Lu2HgS4 (space group Fd-3m); r2SCAN; electron effective mass for density of states calculations: 0.13 mₑ; effective DOS Nc (T = 300 K): 1.2e+18 cm^-3; splitting between the lowest and second-lowest conduction bands: 1.45 eV; mh: 0.87 mₑ; valence band DOS mass: 2.2 mₑ; hole effective density of states (Nv) at 300 K: 8.1e+19 cm^-3
grumiplucite (HgBi₂S₄) (space group C2/m); r²SCAN+rVV10; electron effective mass for density of states calculations: 0.30 mₑ; effective DOS Nc (T = 300 K): 4.1e+18 cm^-3; splitting between the lowest and second-lowest conduction bands: 0.53 eV; mh: 0.60 mₑ; valence band DOS mass: 0.73 mₑ; hole effective density of states (Nv) at 300 K: 1.6e+19 cm^-3
CuNH₃Cl (space group I2₁3); r²SCAN+rVV10; electron effective mass for density of states calculations: 0.54 mₑ; effective DOS Nc (T = 300 K): 9.9e+18 cm^-3; splitting between the lowest and second-lowest conduction bands: 0.93 eV; mh: 1.5 mₑ; valence band DOS mass: 1.4 mₑ; hole effective density of states (Nv) at 300 K: 4.2e+19 cm^-3
dirubidium disulfide (space group Immm); r²SCAN+rVV10; electron effective mass for density of states calculations: 1.2 mₑ; effective DOS Nc (T = 300 K): 3.2e+19 cm^-3; splitting between the lowest and second-lowest conduction bands: 1.68 eV; mh: 2.4 mₑ; valence band DOS mass: 2.4 mₑ; hole effective density of states (Nv) at 300 K: 9.1e+19 cm^-3
RbLaSnS4 (space group P21/m); r²SCAN+rVV10; electron effective mass for density of states calculations: 1.2 mₑ; effective DOS Nc (T = 300 K): 3.3e+19 cm^-3; splitting between the lowest and second-lowest conduction bands: 0.30 eV; mh: 0.85 mₑ; valence band DOS mass: 1.9 mₑ; hole effective density of states (Nv) at 300 K: 6.7e+19 cm^-3
Rb2SnSb2Se6 (space group P-3); r²SCAN+rVV10; electron effective mass for density of states calculations: 0.52 mₑ; effective DOS Nc (T = 300 K): 9.5e+18 cm^-3; splitting between the lowest and second-lowest conduction bands: 1.41 eV; mh: 1.2 mₑ; valence band DOS mass: 5.2 mₑ; hole effective density of states (Nv) at 300 K: 3e+20 cm^-3
Fe₂AgCl₆ (space group C2); r²SCAN+U+rVV10; electron effective mass for density of states calculations: 10 mₑ; effective DOS Nc (T = 300 K): 8e+20 cm^-3; energy of the next same-spin conduction band above the lowest conduction band: 0.01 eV; separation between the spin-up and spin-down conduction band minima: 1.78 eV; mh: 5.3 mₑ; valence band DOS mass: 4.0 mₑ
NbLi₂K₃F₉ (space group P-3m1); r2SCAN; electron effective mass for density of states calculations: 20 mₑ; effective DOS Nc (T = 300 K): 2.2e+21 cm^-3; energy of the next same-spin conduction band above the lowest conduction band: 0.00 eV; separation between the spin-up and spin-down conduction band minima: 0.43 eV; mh: 25 mₑ; valence band DOS mass: 13 mₑ
Yb₄Pb₃O₁₂ (space group P-1); r2SCAN; electron effective mass for density of states calculations: 18 mₑ; effective DOS Nc (T = 300 K): 2e+21 cm^-3; energy of the next same-spin conduction band above the lowest conduction band: 0.00 eV; mh: 9.8 mₑ; valence band DOS mass: 8.8 mₑ; hole effective density of states (Nv) at 300 K: 6.6e+20 cm^-3
RuPdBr₆ (space group C2/m); r²SCAN+rVV10; electron effective mass for density of states calculations: 4.5 mₑ; effective DOS Nc (T = 300 K): 2.4e+20 cm^-3; energy of the next same-spin conduction band above the lowest conduction band: 0.02 eV; mh: 1.0 mₑ; valence band DOS mass: 4.5 mₑ; hole effective density of states (Nv) at 300 K: 2.4e+20 cm^-3
Na₇H₅O (space group Cmcm); r2SCAN; electron effective mass for density of states calculations: 1.4 mₑ; effective DOS Nc (T = 300 K): 4.1e+19 cm^-3; splitting between the lowest and second-lowest conduction bands: 0.23 eV; mh: 2.4 mₑ; valence band DOS mass: 9.7 mₑ; hole effective density of states (Nv) at 300 K: 7.6e+20 cm^-3
Sn₅SrBa₄O₁₅ (space group R-3m); r2SCAN; electron effective mass for density of states calculations: 0.20 mₑ; effective DOS Nc (T = 300 K): 2.3e+18 cm^-3; splitting between the lowest and second-lowest conduction bands: 2.20 eV; mh: 2.1 mₑ; valence band DOS mass: 5.3 mₑ; hole effective density of states (Nv) at 300 K: 3.1e+20 cm^-3
RbTaB2O6 (space group Pmn21); r2SCAN; electron effective mass for density of states calculations: 1.1 mₑ; effective DOS Nc (T = 300 K): 2.9e+19 cm^-3; splitting between the lowest and second-lowest conduction bands: 0.27 eV; mh: 2.5 mₑ; valence band DOS mass: 6.8 mₑ; hole effective density of states (Nv) at 300 K: 4.5e+20 cm^-3
Cd₃MgCl₈ (space group R-3m); r²SCAN+rVV10; electron effective mass for density of states calculations: 0.40 mₑ; effective DOS Nc (T = 300 K): 6.3e+18 cm^-3; splitting between the lowest and second-lowest conduction bands: 0.64 eV; mh: 2.8 mₑ; valence band DOS mass: 9.6 mₑ; hole effective density of states (Nv) at 300 K: 7.5e+20 cm^-3
β-ditin pyrophosphate (space group P-1); r2SCAN; electron effective mass for density of states calculations: 1.7 mₑ; effective DOS Nc (T = 300 K): 5.5e+19 cm^-3; splitting between the lowest and second-lowest conduction bands: 0.01 eV; mh: 2.0 mₑ; valence band DOS mass: 2.0 mₑ; hole effective density of states (Nv) at 300 K: 7.3e+19 cm^-3
Na3Ca2AmO6 (space group C2/m); r2SCAN; electron effective mass for density of states calculations: 4.7 mₑ; effective DOS Nc (T = 300 K): 2.6e+20 cm^-3; energy of the next same-spin conduction band above the lowest conduction band: 0.08 eV; separation between the spin-up and spin-down conduction band minima: 1.65 eV; mh: 10 mₑ; valence band DOS mass: 12 mₑ
MgNa₂O₂ (space group P2₁/c); r2SCAN; electron effective mass for density of states calculations: 0.39 mₑ; effective DOS Nc (T = 300 K): 6.1e+18 cm^-3; splitting between the lowest and second-lowest conduction bands: 2.29 eV; mh: 5.5 mₑ; valence band DOS mass: 14 mₑ; hole effective density of states (Nv) at 300 K: 1.3e+21 cm^-3
Cu₂Li₂PoO₆ (space group C2/m); r2SCAN; electron effective mass for density of states calculations: 0.91 mₑ; effective DOS Nc (T = 300 K): 2.2e+19 cm^-3; energy of the next same-spin conduction band above the lowest conduction band: 0.36 eV; mh: 14 mₑ; valence band DOS mass: 18 mₑ; hole effective density of states (Nv) at 300 K: 2e+21 cm^-3
K3Tm2YSe6 (space group C2/m); r²SCAN+rVV10; electron effective mass for density of states calculations: 1.4 mₑ; effective DOS Nc (T = 300 K): 4.1e+19 cm^-3; splitting between the lowest and second-lowest conduction bands: 0.38 eV; mh: 0.69 mₑ; valence band DOS mass: 1.4 mₑ; hole effective density of states (Nv) at 300 K: 3.9e+19 cm^-3
W₂Cr₃Mn₃O₁₆ (space group P1); r²SCAN+U; electron effective mass for density of states calculations: 7.4 mₑ; effective DOS Nc (T = 300 K): 5e+20 cm^-3; energy of the next same-spin conduction band above the lowest conduction band: 0.00 eV; separation between the spin-up and spin-down conduction band minima: 0.77 eV; mh: 2.1 mₑ; valence band DOS mass: 2.2 mₑ
In₃P₂O₈ (space group I-43d); r2SCAN; electron effective mass for density of states calculations: 3.5 mₑ; effective DOS Nc (T = 300 K): 1.6e+20 cm^-3; splitting between the lowest and second-lowest conduction bands: 0.00 eV; mh: 3.9 mₑ; valence band DOS mass: 4.7 mₑ; hole effective density of states (Nv) at 300 K: 2.6e+20 cm^-3
C8H10 (space group P21/c); r²SCAN+rVV10; electron effective mass for density of states calculations: 3.0 mₑ; effective DOS Nc (T = 300 K): 1.3e+20 cm^-3; splitting between the lowest and second-lowest conduction bands: 0.00 eV; mh: 9.3 mₑ; valence band DOS mass: 15 mₑ; hole effective density of states (Nv) at 300 K: 1.5e+21 cm^-3
FeYTeO₆ (space group P-31c); r²SCAN+U; electron effective mass for density of states calculations: 14 mₑ; effective DOS Nc (T = 300 K): 1.3e+21 cm^-3; energy of the next same-spin conduction band above the lowest conduction band: 0.00 eV; mh: 8.7 mₑ; valence band DOS mass: 13 mₑ; hole effective density of states (Nv) at 300 K: 1.1e+21 cm^-3
BeZnSe₂ (space group R3m); r2SCAN; electron effective mass for density of states calculations: 0.90 mₑ; effective DOS Nc (T = 300 K): 2.2e+19 cm^-3; splitting between the lowest and second-lowest conduction bands: 0.51 eV; mh: 0.56 mₑ; valence band DOS mass: 1.4 mₑ; hole effective density of states (Nv) at 300 K: 4.1e+19 cm^-3
aluminium monosulfide (space group Imm2); r2SCAN; electron effective mass for density of states calculations: 0.82 mₑ; effective DOS Nc (T = 300 K): 1.9e+19 cm^-3; splitting between the lowest and second-lowest conduction bands: 2.38 eV; mh: 1.1 mₑ; valence band DOS mass: 3.2 mₑ; hole effective density of states (Nv) at 300 K: 1.4e+20 cm^-3
CoZn₄O₅ (space group P3m1); r²SCAN+U; electron effective mass for density of states calculations: 0.24 mₑ; effective DOS Nc (T = 300 K): 3e+18 cm^-3; energy of the next same-spin conduction band above the lowest conduction band: 0.30 eV; mh: 6.7 mₑ; valence band DOS mass: 5.7 mₑ; hole effective density of states (Nv) at 300 K: 3.4e+20 cm^-3
C6H8O2 (space group C2/m); r²SCAN+rVV10; electron effective mass for density of states calculations: 1.1 mₑ; effective DOS Nc (T = 300 K): 3.1e+19 cm^-3; splitting between the lowest and second-lowest conduction bands: 0.14 eV; mh: 9.9 mₑ; valence band DOS mass: 16 mₑ; hole effective density of states (Nv) at 300 K: 1.6e+21 cm^-3
PbSeBr₆ (space group R-3); r²SCAN+rVV10; electron effective mass for density of states calculations: 2.2 mₑ; effective DOS Nc (T = 300 K): 8e+19 cm^-3; splitting between the lowest and second-lowest conduction bands: 0.25 eV; mh: 0.38 mₑ; valence band DOS mass: 0.35 mₑ; hole effective density of states (Nv) at 300 K: 5.3e+18 cm^-3
Cs₂P₂Se₆ (space group Immm); r²SCAN+rVV10; electron effective mass for density of states calculations: 2.8 mₑ; effective DOS Nc (T = 300 K): 1.2e+20 cm^-3; splitting between the lowest and second-lowest conduction bands: 0.36 eV; mh: 1.0 mₑ; valence band DOS mass: 2.9 mₑ; hole effective density of states (Nv) at 300 K: 1.3e+20 cm^-3
Gd₂H₄S (space group R-3m); r2SCAN; electron effective mass for density of states calculations: 3.7 mₑ; effective DOS Nc (T = 300 K): 1.8e+20 cm^-3; energy of the next same-spin conduction band above the lowest conduction band: 0.18 eV; mh: 0.28 mₑ; valence band DOS mass: 0.59 mₑ; hole effective density of states (Nv) at 300 K: 1.1e+19 cm^-3
SnInAgSe₄ (space group Imma); r²SCAN+rVV10; electron effective mass for density of states calculations: 0.081 mₑ; effective DOS Nc (T = 300 K): 5.8e+17 cm^-3; splitting between the lowest and second-lowest conduction bands: 0.34 eV; mh: 0.71 mₑ; valence band DOS mass: 3.9 mₑ; hole effective density of states (Nv) at 300 K: 1.9e+20 cm^-3
C28H28P6 (space group P-1); r²SCAN+rVV10; electron effective mass for density of states calculations: 2.4 mₑ; effective DOS Nc (T = 300 K): 9.2e+19 cm^-3; splitting between the lowest and second-lowest conduction bands: 0.15 eV; valence band DOS mass: 16 mₑ; hole effective density of states (Nv) at 300 K: 1.6e+21 cm^-3; energy offset between the first and second valence bands: 0.11 eV